Simulation summary

Calculations on Mg3ZnCd (Imm2) with PET-OMat-S (machine-learned potential) yield a Voigt–Reuss–Hill shear modulus of 16.10 GPa, a Hill-averaged Young's modulus of 42.89 GPa, a Poisson's ratio (Hill) of 0.332, a polycrystalline longitudinal elastic wave velocity v_l of 4.050 km s⁻¹, a transverse elastic wave velocity in the polycrystal of 2.032 km s⁻¹ and a θ_D from elastic constants of 244.6 K.